At the EAM (force field) level, ZrPd5Ag2 (space group I4/mmm) shows an elastic stiffness c44 of 52.40 GPa, a Poisson's ratio from the Hill-averaged bulk and shear moduli of 0.391, a polycrystalline longitudinal sound velocity of 4.040 km s⁻¹, an isotropic aggregate VS of 1.707 km s⁻¹ and a Debye temperature from elastic constants of 225.9 K.